Calculations on an O atom (bonded to 2 In and 1 Ga; 3.60 Å from the defect) at interstitial H (charge +1; as a hydroxyl; nearest metals Zn at 2.3 Å, Zn at 2.5 Å, In at 2.7 Å, Ga at 2.9 Å and Ga at 3.0 Å) in amorphous In-Ga-Zn oxide (In:Ga:Zn = 2:2:1) with r2SCAN meta-GGA (remark: not checked against measurements; a learned potential made the glass; includes a lasting rearrangement of the glass; without the cell's charged background, about 0.2 eV higher per unit of positive charge; with the core hole its sign may differ) yield an initial-state O 1s binding-energy shift (relative to its element's mean in the defect-free film) of -0.59 eV and an initial-state O 1s binding-energy shift (relative to the same atom without the defect) of 0.25 eV. With HISS + one-dimensional multiphonon theory with HSE06 coupling, we obtain for the B_Ga–V_Ga pair in GaN (spin magnetic moments of 3 and 2 μB in charge states 0 and -1, respectively, metastable in charge state -1) (remark: the spin is unsure; from an extrapolated curve; other routes probably dominate; such values missed their lab check badly, and real capture can be far faster) a direct multiphonon capture cross-section at 300 K (hole capture at charge -1) of 5.9e-19 cm².